Computed values

* CaZn<sub>2</sub>Al<sub>2</sub> (I4/mmm), (110) single crystal, in-plane transport perpendicular to [1-10], fully diffuse surface scattering (p = 0): r2SCAN + a Boltzmann size-effect model (remark: not checked against measurements; its bulk resistivity comes from a calculation that missed its lab check) resistivity at 295 K for a film thickness of 5 nm 19.4 μΩ cm, resistivity at 295 K for a film thickness of 10 nm 15.3 μΩ cm, resistivity at 295 K for a film thickness of 20 nm 12.9 μΩ cm
* reaction Ir(C2H4)(Cp)* → Ir(C2H4)* + (Cp)* on Ir(111): optB88-vdW//rev-vdW-DF2 (remark: the same calculation in rev-vdW-DF2 missed its lab check; the barrier may be far too high, as the path may not begin at the reactant's lowest pose; DFT didn't follow the whole path) intrinsic activation energy of the surface step, from the adsorbed reactant 0.72 eV
* beta-silicon nitride, interstitial carbon (C<sub>i</sub>), M<sub>tot</sub> = 1 μ_B at q = +1, M<sub>tot</sub> = 2 μ_B at q = 0, metastable state at q = 0: HISS (remark: this method missed its lab check) (+1/0) thermodynamic transition level above the valence band edge 3.44 eV, (+1/0) thermodynamic transition level below the conduction band edge 3.18 eV
* Nb in place of Ti at the 180° domain wall on (100) in tetragonal PbTiO3, with a and b clamped to SrTiO3, charge +1, defect at (0.5, 0.5, 0.5) of the non-polar parent's cell, one defect per 65 Å² of wall: PBEsol on r2SCAN+rVV10 geometries (remark: not checked against measurements; uncorrected for its images' field, which can attract the wall) defect binding energy at the domain wall, where positive values favour binding 0.027 eV, defect energy offset between the two domains, magnitude 0.000 eV
* attack of HF<sub>2</sub>⁻ in water that breaks the Si-Si bond of Si(OSiH<sub>3</sub>)<sub>3</sub>-SiH<sub>3</sub> (a model cluster for native-oxide-covered silicon), 3 additional explicit water molecules, 1 M etchant, associative mechanism: ωB97M-V/SMD//B3LYP-D4 (remark: this method missed its lab check; B3LYP-D4 and ωB97M-V disagree, so the saddle may be misplaced) in vacuo electronic energy contribution to the free energy of activation at 25 °C -87.3 kJ mol⁻¹, continuum solvation contribution to the Gibbs energy of activation at 25 °C 85.0 kJ mol⁻¹, zero-point energy contribution to the Gibbs free energy of activation at 25 °C 13.4 kJ mol⁻¹, thermal enthalpy correction to ΔG‡ (excluding ZPE) at 25 °C -3.9 kJ mol⁻¹, −TΔS contribution to ΔG‡ at 25 °C 68.6 kJ mol⁻¹
* elementary step SiClF<sub>3</sub>* → SiF<sub>3</sub>* + Cl* over the silicon-terminated (021) facet of C49-phase TiSi<sub>2</sub> (axis convention a < c < b): r2SCAN+rVV10//rev-vdW-DF2 (remark: not checked against measurements) ΔE<sub>rxn</sub> (species adsorbed separately) -1.17 eV
* CuCl<sub>2</sub> (001), reaction Cu* + 2 Cl* + HBr(g) → Cu vacancy + CuClBr(g) + HCl(g) at a top Cu atom (originally bonded to 4 Cl), 1.67 nm² surface cell: r2SCAN+rVV10 (remark: this method missed its lab check on which materials etch; a lower magnetic state may exist) overall reaction energy, normalized per atom removed 3.35 eV
* Mo(NH<sub>2</sub>)Cl adsorbate on the mixed molybdenum/nitrogen termination of beta-Mo<sub>2</sub>N(001): optB88-vdW//rev-vdW-DF2 (remark: the same calculation in rev-vdW-DF2 missed its lab check; the program warned about an electronic state) energy of formation from Mo(s), HCl(g), NH<sub>3</sub>(g) and H<sub>2</sub>(g) -2.30 eV
* centrosymmetric orthorhombic HfO<sub>2</sub> (Pbcn), epitaxial constraint: polar phase (011), biaxial strain +3%, orientation chosen by lowest energy for this phase: DFT-LDA (remark: not checked against measurements) shortest pseudocubic lattice parameter 4.767 Å, pseudocubic lattice parameter b<sub>pc</sub>, with a<sub>pc</sub> ≤ b<sub>pc</sub> ≤ c<sub>pc</sub> 5.338 Å, largest of the three pseudocubic cell lengths 5.605 Å
* gaseous RuI4, name: ruthenium tetraiodide: ωB97M-V//ωB97X-D3(BJ) (remark: not checked against measurements) ionization energy (adiabatic) 8.59 eV
* surface decomposition of CH<sub>3</sub>N* to CH<sub>3</sub>* + N* on the Si termination of tetragonal-phase WSi<sub>2</sub>(112): harmonic transition-state theory on r2SCAN+rVV10//rev-vdW-DF2 (remark: the same calculation in rev-vdW-DF2 missed its lab check on barriers) log10 of the forward rate coefficient in s⁻¹ at 200 °C -7.5, log10 of the forward rate coefficient in s⁻¹ at 300 °C -3.7, log10 of the forward rate coefficient in s⁻¹ at 400 °C -1.0, log₁₀(k_−1/s⁻¹), reverse step, per site with θ = 1 for each reacting adsorbate, T = 300 °C -13.1
* interstitial Mo in OSG (SiCOH) (a quarter of bridging linkages CH<sub>2</sub>), defect charge +1, E<sub>F</sub> at mid-gap, mean over cells (lowest-energy site in each): HSE06 on r2SCAN geometries (remark: not checked against measurements; the glass is a bond-switching model) solution energy relative to a free Mo atom -0.88 eV
* amorphous SiO<sub>2</sub> surface bearing 4.1 OH groups per nm², MoO2Cl2 adsorbed on a full inhibitor layer of acetic acid (bound by AcOH + OH* → C2H3O2* + H2O; 3.4 per nm²), 1.45 nm² supercell: transition-state theory on rev-vdW-DF2//r2SCAN+rVV10 (remark: not checked against measurements; one patch of a glass that a learned potential made; the slab has a lower form; with estimated vibrations) log10 of the rate constant for non-dissociative desorption in s⁻¹ at 250 °C 12.1
* monoclinic (P21/c) HfO2 with Ti on 6.25% of the cation sites, clamped to the polar phase's (001) plane at +3% biaxial strain, in its own lowest orientation, one quasi-random Hf30Ti2O64 cell: DFT (r2SCAN) (remark: not checked against measurements) one third of the trace of the static dielectric tensor at fixed strain 19.5, clamped out-of-plane static permittivity, with the long and twofold axes both in the film plane 22.0, ε<sub>∞</sub> (mean) 4.65, smallest principal component of the clamped static dielectric tensor 16.0, intermediate principal static κ at fixed strain 20.3, highest principal static relative permittivity at constant strain 22.3
* low-density a-InGaZnO<sub>4</sub> (ρ = 5.24 g/cm³), Zn atom (bonded to 4 O and 1 H; to 5 O without the defect; 2.02 Å from the defect) at an O vacancy holding two H (charge +2; as one H on metal and a hydroxyl; the missing O was bonded to 2 In and 2 Zn; nearest metals Zn at 1.9 Å, Zn at 2.0 Å, In at 2.3 Å, In at 2.7 Å and Ga at 3.5 Å): DFT (r2SCAN) (remark: such values missed their lab check; a learned potential made the glass) ⁶⁷Zn quadrupole coupling constant (C_Q) 39.8 MHz, quadrupolar asymmetry 0.41
* loss of one H atom from adsorbed AlHCl to the Al/Sc-terminated Al<sub>3</sub>Sc(111) surface, leaving AlCl* and H*: rev-vdW-DF2 (remark: this method puts whole depositions too far uphill) ΔE<sub>rxn</sub> (species adsorbed separately) -0.11 eV